octafluorocyclobutane adsorbed on chlorinated rutile TiO2(110), with 2.6 terminal Cl and 2.6 bridging Cl per nm², undissociated, 0.87 molecules/nm²; r2SCAN+rVV10; shortest bond length between an F atom of the adsorbate and an Ti atom of the surface 2.47 Å; maximum change in C–F bond length upon adsorption 0.028 Å